Calculated properties

We ran GGA-PBEsol on diffusion of the pair of substitutional B and a vacancy on Si sites along the coincidence interface of tetragonal MoSi2(110) with Ti-terminated TiN(111) (4:9 surface unit cells, twist angle 0.1°, in-plane strain in TiN of 0.9% and 0.6%) (remark: the same calculation in r2SCAN missed its lab check; an idealized interface) and found that its defect segregation energy, E_seg, from the MoSi2 bulk to the boundary (negative for attraction) is -1.55 eV.